Computed values

At the ωB97M-V/SMD//B3LYP-D4 level, the second transition state in the aqueous oxidation of the Si-Si bond of Si(SiH3)2(OH)-SiH3 (a cluster model of silicon) by HO2⁻ (3 further explicit waters, etchant at 1 mol/L, multistep oxidation; at this point: Si-O forms, Si-Si breaks, O-O breaks and H transfer) shows a Si-Si Wiberg bond order (bond to the leaving group) of 0.64, an intrinsic atomic orbital charge on the central Si of 0.81 e and an intrinsic atomic orbital charge on the leaving Si of 0.24 e.
According to ωB97M-V/SMD//B3LYP-D4, the second transition state in the aqueous oxidation of the Si-Si bond of Si(SiH3)F2-SiH3 (a cluster model of silicon) by H2O2 with HCl (3 further explicit waters, etchant at 1 mol/L, its parts already together, multistep oxidation; at this point: Si-O forms, Si-Si breaks, O-O breaks and H transfer) has a Si-Si Wiberg bond order (bond to the leaving group) of 0.76, an intrinsic atomic orbital charge on the central Si of 1.25 e and an intrinsic atomic orbital charge on the leaving Si of 0.34 e.
According to ωB97M-V/SMD//B3LYP-D4, the second transition state in the aqueous cleavage of the Si-Si bond of Si(OH)3-SiH2BH3⁻ (a cluster model of boron-doped silicon) by HF (3 further explicit waters, etchant at 1 mol/L, associative path; at this point: Si-Si breaks and 2 H transfers) has a Si-Si Wiberg bond order (bond to the leaving group) of 0.26, an intrinsic atomic orbital charge on the central Si of 1.90 e and an intrinsic atomic orbital charge on the leaving Si of -0.22 e.
According to ωB97M-V/SMD//B3LYP-D4, the intermediate in the aqueous oxidation of the Si-Si bond of SiH2(OH)-SiH2SiH3 (a cluster model of silicon) by HO2⁻ (3 further explicit waters, etchant at 1 mol/L, multistep oxidation; at this point: adduct) has a Si-Si Wiberg bond order (bond to the leaving group) of 0.91, an intrinsic atomic orbital charge on the central Si of 0.89 e and an intrinsic atomic orbital charge on the leaving Si of 0.11 e.
At the ωB97M-V/SMD//B3LYP-D4 level, the second transition state in the aqueous cleavage of the Si-Si bond of SiH2(OH)-Si(GeH3)3 (a cluster model of SiGe) by HF2⁻ (3 further explicit waters, etchant at 1 mol/L, associative path; at this point: Si-Si breaks) shows a Si-Si Wiberg bond order (bond to the leaving group) of 0.23, an intrinsic atomic orbital charge on the central Si of 1.36 e and an intrinsic atomic orbital charge on the leaving Si of -0.33 e.
At the ωB97M-V/SMD//B3LYP-D4 level, the first transition state in the aqueous oxidation of the Si-Si bond of Si(SiH3)2(OH)-SiH3 (a cluster model of silicon) by HO2⁻ (no further explicit waters, etchant at 1 mol/L, multistep oxidation; at this point: Si-O forms and H transfer) shows a Si-Si Wiberg bond order (bond to the leaving group) of 0.95, an intrinsic atomic orbital charge on the central Si of 0.55 e, an intrinsic atomic orbital charge on the leaving Si of 0.35 e and a Si-O Wiberg bond order (forming bond) of 0.06.
According to ωB97M-V/SMD//B3LYP-D4, the second transition state in the aqueous cleavage of the Si-Si bond of Si(SiH3)F2-SiH3 (a cluster model of silicon) by F⁻ with NH4⁺ (3 further explicit waters, etchant at 1 mol/L, its parts already together, associative path; at this point: Si-O forms and Si-Si breaks) has a Si-Si Wiberg bond order (bond to the leaving group) of 0.11, an intrinsic atomic orbital charge on the central Si of 1.61 e, an intrinsic atomic orbital charge on the leaving Si of -0.27 e and a Si-O Wiberg bond order (forming bond) of 0.06.
According to ωB97M-V/SMD//B3LYP-D4, the first intermediate in the aqueous cleavage of the Si-Si bond of SiH2(OH)-SiH2OH (a cluster model of silicon) by HF2⁻ (3 further explicit waters, etchant at 1 mol/L, associative path; at this point: adduct) has a Si-Si Wiberg bond order (bond to the leaving group) of 0.92, an intrinsic atomic orbital charge on the central Si of 0.83 e, an intrinsic atomic orbital charge on the leaving Si of 0.80 e and a Si-F Wiberg bond order (new bond) of 0.38.
At the ωB97M-V/SMD//B3LYP-D4 level, the second transition state in the aqueous oxidation of the Si-Si bond of Si(OH)2-Si on an edge of a ten-atom cage cut from silicon and capped with H, as on a (100) face (a cluster model of silicon) by H2O2 (3 further explicit waters, etchant at 1 mol/L, multistep oxidation; at this point: Si-O forms, Si-Si breaks, O-O breaks and 2 H transfers) shows a Si-Si Wiberg bond order (bond to the leaving group) of 0.65, an intrinsic atomic orbital charge on the central Si of 1.28 e and an intrinsic atomic orbital charge on the leaving Si of -0.06 e.
At the ωB97M-V/SMD//B3LYP-D4 level, the second transition state in the aqueous cleavage of the Si-Si bond of Si(SiH3)2(OH)-SiH3 (a cluster model of silicon) by HF with HCl (3 further explicit waters, etchant at 1 mol/L, its parts already together, associative path; at this point: Si-Si breaks and 2 H transfers) shows a Si-Si Wiberg bond order (bond to the leaving group) of 0.09, an intrinsic atomic orbital charge on the central Si of 1.07 e and an intrinsic atomic orbital charge on the leaving Si of -0.21 e.
At the ωB97M-V/SMD//B3LYP-D4 level, the second transition state in the aqueous cleavage of the Si-Si bond of Si(SiH3)(OH)F-SiH3 (a cluster model of silicon) by HF (3 further explicit waters, etchant at 1 mol/L, associative path; at this point: Si-Si breaks) shows a Si-Si Wiberg bond order (bond to the leaving group) of 0.20, an intrinsic atomic orbital charge on the central Si of 1.56 e and an intrinsic atomic orbital charge on the leaving Si of -0.24 e.
At the ωB97M-V/SMD//B3LYP-D4 level, the transition state in the aqueous oxidation of the Si-Si bond of SiH3-SiH3 (a cluster model of silicon) by peracetic acid (3 further explicit waters, etchant at 1 mol/L, one-step oxidation; at this point: 2 Si-O bonds form, Si-Si breaks, O-O breaks and H transfer) shows a Si-Si Wiberg bond order (bond to the leaving group) of 0.78, an intrinsic atomic orbital charge on the central Si of 0.34 e, an intrinsic atomic orbital charge on the leaving Si of 0.61 e and a Si-O Wiberg bond order (forming bond) of 0.15.
According to ωB97M-V/SMD//B3LYP-D4, the first transition state in the aqueous oxidation of the Si-Si bond of SiH2(OH)-SiH2OH (a cluster model of silicon) by HO2⁻ (3 further explicit waters, etchant at 1 mol/L, multistep oxidation; at this point: Si-O forms) has a Si-Si Wiberg bond order (bond to the leaving group) of 0.94, an intrinsic atomic orbital charge on the central Si of 0.81 e, an intrinsic atomic orbital charge on the leaving Si of 0.83 e and a Si-O Wiberg bond order (forming bond) of 0.19.
According to ωB97M-V/SMD//B3LYP-D4, the first intermediate in the aqueous cleavage of the Si-Si bond of SiH3-SiH3 (a cluster model of silicon) by OH⁻ with N(CH3)4⁺ (3 further explicit waters, etchant at 1 mol/L, its parts already together, associative path; at this point: adduct) has a Si-Si Wiberg bond order (bond to the leaving group) of 0.97, an intrinsic atomic orbital charge on the central Si of 0.54 e, an intrinsic atomic orbital charge on the leaving Si of 0.31 e and a Si-O Wiberg bond order (new bond) of 0.36.
According to ωB97M-V/SMD//B3LYP-D4, aqueous SiH(OH)-SiH2 in the ring SiH(OH)(SiH2)4 (before any attack on the bond shown by the dash) has a Si-Si Wiberg bond order (bond to the leaving group) of 0.95, an intrinsic atomic orbital charge on the central Si of 0.72 e, an intrinsic atomic orbital charge on the leaving Si of 0.17 e, a HOMO energy of -8.908 eV and a LUMO energy (may be a diffuse state) of 0.419 eV.
At the ωB97M-V/SMD//B3LYP-D4 level, aqueous SiF-Si under the dimer of a nine-atom cage cut from Si(100) and capped with H (before any attack on the bond shown by the dash) shows a Si-Si Wiberg bond order (bond to the leaving group) of 0.96, an intrinsic atomic orbital charge on the central Si of 0.60 e, an intrinsic atomic orbital charge on the leaving Si of 0.20 e, a HOMO energy of -8.915 eV and a LUMO energy (may be a diffuse state) of -0.143 eV.
At the ωB97M-V/SMD//B3LYP-D4 level, the second transition state in the aqueous cleavage of the Si-Si bond of SiH(SiH3)(OH)-SiH3 (a cluster model of silicon) by water (helped by H3PO4) (3 further explicit waters, etchant at 1 mol/L, associative path; at this point: Si-Si breaks and 2 H transfers) shows a Si-Si Wiberg bond order (bond to the leaving group) of 0.30, an intrinsic atomic orbital charge on the central Si of 1.10 e and an intrinsic atomic orbital charge on the leaving Si of -0.20 e.
At the ωB97M-V/SMD//B3LYP-D4 level, the first intermediate in the aqueous oxidation of the Si-Si bond of SiH2-SiH2 in the ring SiH2(SiH2)3 (a cluster model of amorphous silicon) by HO2⁻ (3 further explicit waters, etchant at 1 mol/L, multistep oxidation; at this point: with the bond whole) shows a Si-Si Wiberg bond order (bond to the leaving group) of 0.90, an intrinsic atomic orbital charge on the central Si of 0.13 e and an intrinsic atomic orbital charge on the leaving Si of 0.56 e.
According to ωB97M-V/SMD//B3LYP-D4, the third transition state in the aqueous oxidation of the Si-Si bond of SiH2(OH)-Si(SiH3)2GeH3 (a cluster model of SiGe) by H2O2 (3 further explicit waters, etchant at 1 mol/L, multistep oxidation; at this point: Si-O forms, Si-Si breaks, O-O breaks and H transfer) has a Si-Si Wiberg bond order (bond to the leaving group) of 0.66, an intrinsic atomic orbital charge on the central Si of 1.03 e and an intrinsic atomic orbital charge on the leaving Si of -0.14 e.
According to ωB97M-V/SMD//B3LYP-D4, the third transition state in the aqueous cleavage of the Si-Si bond of SiF3-SiH3 (a cluster model of silicon) by OH⁻ (3 further explicit waters, etchant at 1 mol/L, associative path; at this point: Si-Si breaks) has a Si-Si Wiberg bond order (bond to the leaving group) of 0.17, an intrinsic atomic orbital charge on the central Si of 2.04 e and an intrinsic atomic orbital charge on the leaving Si of -0.27 e.
According to ωB97M-V/SMD//B3LYP-D4, the first intermediate in the aqueous cleavage of the Si-Si bond of SiH2(OH)-SiH(SiH3)2 (a cluster model of silicon) by HF (3 further explicit waters, etchant at 1 mol/L, associative path; at this point: adduct) has a Si-Si Wiberg bond order (bond to the leaving group) of 0.90, an intrinsic atomic orbital charge on the central Si of 0.99 e, an intrinsic atomic orbital charge on the leaving Si of -0.05 e and a Si-F Wiberg bond order (new bond) of 0.35.
According to ωB97M-V/SMD//B3LYP-D4, the second transition state in the aqueous oxidation of the Si-Si bond of SiH2-SiH2 in the ring SiH2(SiH2)3 (a cluster model of amorphous silicon) by HO2⁻ (3 further explicit waters, etchant at 1 mol/L, multistep oxidation; at this point: Si-Si breaks) has a Si-Si Wiberg bond order (bond to the leaving group) of 0.27, an intrinsic atomic orbital charge on the central Si of -0.29 e and an intrinsic atomic orbital charge on the leaving Si of 0.70 e.
According to ωB97M-V/SMD//B3LYP-D4, the first transition state in the aqueous cleavage of the Si-Si bond of SiH(OH)-Si on an edge of a ten-atom cage cut from silicon and capped with H, as on a (100) face (a cluster model of silicon) by HF2⁻ (3 further explicit waters, etchant at 1 mol/L, associative path; at this point: Si-F forms and 2 H transfers) has a Si-Si Wiberg bond order (bond to the leaving group) of 0.94, an intrinsic atomic orbital charge on the central Si of 0.79 e, an intrinsic atomic orbital charge on the leaving Si of 0.02 e and a Si-F Wiberg bond order (forming bond) of 0.19.
At the ωB97M-V/SMD//B3LYP-D4 level, the first transition state in the aqueous cleavage of the Si-Si bond of SiH(SiH3)2-SiH3 (a cluster model of silicon) by water (helped by H3PO4) (3 further explicit waters, etchant at 1 mol/L, associative path; at this point: Si-O forms and 2 H transfers) shows a Si-Si Wiberg bond order (bond to the leaving group) of 0.74, an intrinsic atomic orbital charge on the central Si of 0.33 e, an intrinsic atomic orbital charge on the leaving Si of 0.17 e and a Si-O Wiberg bond order (forming bond) of 0.33.
At the ωB97M-V/SMD//B3LYP-D4 level, the first transition state in the aqueous cleavage of the Si-Si bond of Si(AsH2)(SiH3)(OH)-SiH3 (a cluster model of silicon with arsenic) by OH⁻ (3 further explicit waters, etchant at 1 mol/L, associative path; at this point: Si-O forms) shows a Si-Si Wiberg bond order (bond to the leaving group) of 0.94, an intrinsic atomic orbital charge on the central Si of 0.70 e, an intrinsic atomic orbital charge on the leaving Si of 0.35 e and a Si-O Wiberg bond order (forming bond) of 0.12.
According to ωB97M-V/SMD//B3LYP-D4, the second transition state in the aqueous cleavage of the Si-Si bond of Si(OH)3-SiH3 (a cluster model of silicon) by F⁻ with NH4⁺ (3 further explicit waters, etchant at 1 mol/L, its parts already together, associative path; at this point: Si-Si breaks) has a Si-Si Wiberg bond order (bond to the leaving group) of 0.27, an intrinsic atomic orbital charge on the central Si of 1.89 e and an intrinsic atomic orbital charge on the leaving Si of -0.24 e.
At the ωB97M-V/SMD//B3LYP-D4 level, the second intermediate in the aqueous oxidation of the Si-Si bond of SiH2(OH)-Si(SiH3)3 (a cluster model of silicon) by H2O2 (3 further explicit waters, etchant at 1 mol/L, multistep oxidation; at this point: adduct) shows a Si-Si Wiberg bond order (bond to the leaving group) of 0.94, an intrinsic atomic orbital charge on the central Si of 0.84 e and an intrinsic atomic orbital charge on the leaving Si of -0.21 e.
According to ωB97M-V/SMD//B3LYP-D4, the first transition state in the aqueous cleavage of the Si-Si bond of Si(OH)3-SiH3 (a cluster model of silicon) by HF with acetic acid (3 further explicit waters, etchant at 1 mol/L, its parts already together, associative path; at this point: Si-F forms) has a Si-Si Wiberg bond order (bond to the leaving group) of 0.91, an intrinsic atomic orbital charge on the central Si of 1.51 e, an intrinsic atomic orbital charge on the leaving Si of 0.33 e and a Si-F Wiberg bond order (forming bond) of 0.16.
According to ωB97M-V/SMD//B3LYP-D4, the intermediate in the aqueous cleavage of the Si-Si bond of Si(OSiH3)(SiH3)2-SiH3 (a cluster model of silicon under its native oxide) by HF (3 further explicit waters, etchant at 1 mol/L, associative path; at this point: adduct) has a Si-Si Wiberg bond order (bond to the leaving group) of 0.95, an intrinsic atomic orbital charge on the central Si of 0.57 e, an intrinsic atomic orbital charge on the leaving Si of 0.36 e and a Si-F Wiberg bond order (new bond) of 0.36.
At the ωB97M-V/SMD//B3LYP-D4 level, aqueous Si(OH)-Si under the dimer of a nine-atom cage cut from Si(100) and capped with H (before any attack on the bond shown by the dash) shows a Si-Si Wiberg bond order (bond to the leaving group) of 0.94, an intrinsic atomic orbital charge on the central Si of 0.56 e, an intrinsic atomic orbital charge on the leaving Si of 0.19 e, a HOMO energy of -8.771 eV and a LUMO energy (may be a diffuse state) of 0.024 eV.
At the ωB97M-V/SMD//B3LYP-D4 level, the intermediate in the aqueous oxidation of the Si-Si bond of Si(OSiH3)2(SiH3)-SiH3 (a cluster model of silicon under its native oxide) by HO2⁻ (3 further explicit waters, etchant at 1 mol/L, multistep oxidation; at this point: adduct) shows a Si-Si Wiberg bond order (bond to the leaving group) of 0.89, an intrinsic atomic orbital charge on the central Si of 1.10 e and an intrinsic atomic orbital charge on the leaving Si of 0.30 e.
At the ωB97M-V/SMD//B3LYP-D4 level, the second transition state in the aqueous oxidation of the Si-Si bond of SiHF-Si on an edge of a ten-atom cage cut from silicon and capped with H, as on a (100) face (a cluster model of silicon) by HO2⁻ (3 further explicit waters, etchant at 1 mol/L, multistep oxidation; at this point: Si-O forms, Si-Si breaks, O-O breaks and H transfer) shows a Si-Si Wiberg bond order (bond to the leaving group) of 0.63, an intrinsic atomic orbital charge on the central Si of 1.03 e and an intrinsic atomic orbital charge on the leaving Si of -0.04 e.